| formula | space group | case | functional | remark | result |
|---|---|---|---|---|---|
| La7YO12 (lanthanum yttrium oxide) | Pm | - | B3PW91 | - | calculated band gap 4.11 eV |
| Mg2MoN3 (magnesium molybdenum nitride) | C2/c | - | SOGGA | - | electronic DOS in a window of about ±0.4 eV centered on the Fermi energy 0.170 states/eV per atom |
| intermetallic Ta4FeCu3 | Pmmm | - | WC | - | net spin moment 0.12 μB per atom |
| KMnBiCl6 (potassium manganese bismuth chloride) | P312 | AFM, alternating (10-10) planes | DFT (PBEsol) | - | mean atomic volume 29.8 A^3/atom |
| intermetallic Ag2Ni | P-3m1 | cell parameters taken from Pt2Ni | r2SCAN+SOC | - | electronic DOS in a window of about ±0.2 eV centered on the Fermi energy 0.617 states/eV per atom |
| Hf4CO | Imma | - | hybrid DFT (HSE06) | - | E_f -1.16 eV per atom |
| chlorothiazide form I (C7H6ClN3O4S2) | - | (001) biaxial strain, ε = +0.5% | HSE06+D3 | doubtful | hole effective mass m_h* harmonically averaged over directions 5.542 m_e |
| WGaCl6 (tungsten gallium chloride) | F-43m | - | hybrid DFT (HSE06) | - | electronic DOS in a window of about ±0.2 eV centered on the Fermi energy 0.964 states/eV per atom |
| K4PdP2 (potassium palladium phosphide) | R-3m | - | DFT (PBEsol) | - | electronic DOS in a window of about ±0.2 eV centered on the Fermi energy 0.880 states/eV per atom |
| Ir2Ni4In2C (iridium nickel indium carbide) | P4/mmm | - | hybrid DFT (HSE06) | doubtful: it includes the strain energy of another functional's geometry | E_f -0.15 eV per atom |
| Cr3As2O8 | P-1 | - | MACE-MPA-0 (machine-learned potential) | not the ground state | modulus of rigidity (Hill average) 32.31 GPa; Young's modulus E in the Hill approximation 81.97 GPa; Hill-averaged Poisson ratio 0.268; longitudinal acoustic velocity (polycrystalline average) 5.035 km/s; speed of sound (shear waves, polycrystal) 2.833 km/s; elastic Debye temperature θ_D 391.6 K |
| In2Al5As4P3 | R3m | at 0.5 GPa | hybrid DFT (HSE06) | - | ΔV/V_0 -0.649 % |